Calculated properties

Formula	Space group	System	Functional	Remark	Result
cubic ordered In0.25Al0.75P	P-43m	interstitial silicon (Si_i), atomically ordered alloy	r²SCAN	the spin is unsure; a lower state may be missing	unpaired electron count at charge +2 0.0; unpaired electron count at charge -1 1; unpaired electron count at charge -2 0.0; Si site-projected magnetic moment inside the PAW augmentation sphere, defect charge -1 0.01 μ_B
galena (lead sulfide)	-	tin atom occupying a sulfur lattice site (Sn_S)	r2SCAN+rVV10	the spin is unsure	unpaired electron count at charge +4 0.0
tetragonal ordered Mg0.5Zn0.5Se	P-4m2	copper atom occupying a magnesium lattice site (Cu_Mg), atomically ordered alloy	r2SCAN+rVV10	the spin is unsure	unpaired electron count at charge +1 2; unpaired electron count at charge 0 1; unpaired electron count at charge -1 0.0; Cu site-projected magnetic moment inside the PAW augmentation sphere, defect charge +1 0.46 μ_B; Cu site-projected magnetic moment inside the PAW augmentation sphere, defect charge 0 0.38 μ_B
cubic zinc selenide	-	interstitial gold (Au_i)	r²SCAN	a lower state may be missing	unpaired electron count at charge +1 0.0; unpaired electron count at charge 0 1
tetragonal BaTiO3	P4mm	Cu on Ti's site	r²SCAN	the perfect host is probably unstable at 0 K; the spin is unsure	unpaired electron count at charge 0 1; Cu site-projected magnetic moment inside the PAW augmentation sphere, defect charge 0 0.41 μ_B
cubic ordered Mg0.125Zn0.875Se	F-43m	boron atom occupying a selenium lattice site (B_Se), ordered alloy, 16e, Zn×4 at 2.47 Å on average	r²SCAN	the spin is unsure	unpaired electron count at charge +3 0.0; unpaired electron count at charge 0 1; unpaired electron count at charge -2 1; B site-projected magnetic moment inside the PAW augmentation sphere, defect charge 0 0.25 μ_B; B site-projected magnetic moment inside the PAW augmentation sphere, defect charge -2 0.24 μ_B
cubic ordered ZnSe0.25S0.75	P-43m	phosphorus atom occupying a sulfur lattice site (P_S), atomically ordered alloy	r²SCAN	the spin is unsure	unpaired electron count at charge 0 1; unpaired electron count at charge -1 0.0
wurtzite beryllium oxide	P63mc	tantalum atom occupying a beryllium lattice site (Ta_Be)	r²SCAN	the spin is unsure	unpaired electron count at charge -2 1
monoclinic Al7BN8	Cm	nickel atom occupying an aluminum lattice site (Ni_Al), ordered alloy, Wyckoff position 4b, coordinated by 4 N at an average distance of 1.90 Å	r²SCAN	-	unpaired electron count at charge +3 2; unpaired electron count at charge 0 3; unpaired electron count at charge -1 2; unpaired electron count at charge -2 1; unpaired electron count at charge -3 0.0; Ni site-projected magnetic moment inside the PAW augmentation sphere, defect charge +3 1.28 μ_B
rhombohedral Bi2Se3	R-3m	interstitial Mo	r2SCAN+rVV10	the spin is unsure; a lower state may be missing	unpaired electron count at charge +3 3; Mo site-projected magnetic moment inside the PAW augmentation sphere, defect charge +3 2.39 μ_B
1T-HfS2	P-3m1	Pd on Hf's site	r2SCAN+rVV10	the spin is unsure; a lower state may be missing	unpaired electron count at charge -1 1; unpaired electron count at charge -2 0.0; Pd site-projected magnetic moment inside the PAW augmentation sphere, defect charge -1 0.42 μ_B
MgZnO2	Pmc21	Mo on Zn's site, an ordered alloy	r²SCAN	the spin is unsure	unpaired electron count at charge +4 0.0; unpaired electron count at charge +3 1; unpaired electron count at charge +2 2; Mo site-projected magnetic moment inside the PAW augmentation sphere, defect charge +3 0.83 μ_B; Mo site-projected magnetic moment inside the PAW augmentation sphere, defect charge +2 1.65 μ_B
Ga3AlP4	P-43m	Sb on Ga's site, an ordered alloy	r²SCAN	-	unpaired electron count at charge +2 0.0; unpaired electron count at charge +1 1; unpaired electron count at charge 0 0.0; Sb site-projected magnetic moment inside the PAW augmentation sphere, defect charge +1 0.09 μ_B
CuAu-ordered Ga0.5Al0.5As	P-4m2	strontium atom occupying a gallium lattice site (Sr_Ga), atomically ordered alloy	r²SCAN	-	unpaired electron count at charge 0 1; unpaired electron count at charge -1 0.0
MgAl2O4 spinel	Fd-3m	Sb on Al's site	r²SCAN	-	unpaired electron count at charge +2 0.0; unpaired electron count at charge 0 0.0; unpaired electron count at charge -2 0.0; unpaired electron count at charge -3 1; unpaired electron count at charge -4 0.0; Sb site-projected magnetic moment inside the PAW augmentation sphere, defect charge -3 0.22 μ_B
Ge4Se3S	P-1	Rh on Ge's site, an ordered alloy, on the 2i site with 1 S + 2 Se neighbours at a mean 2.53 Å	r2SCAN+rVV10	the spin is unsure	unpaired electron count at charge +1 0.0; unpaired electron count at charge -2 1; unpaired electron count at charge -3 0.0; Rh site-projected magnetic moment inside the PAW augmentation sphere, defect charge -2 0.33 μ_B
2H-molybdenum diselenide	P63/mmc	manganese atom occupying a molybdenum lattice site (Mn_Mo)	r2SCAN+rVV10	-	unpaired electron count at charge 0 1; unpaired electron count at charge -1 2; unpaired electron count at charge -2 3